SnTiCo2 (P6_3/mmc) by r²SCAN => average interband ε₂ between 800 and 2500 nm 21
GaNiDy3S7 (P6_3) by HSE (remark: 4f levels left out) => theoretical smallest direct band-gap energy Eg,dir 2.97 eV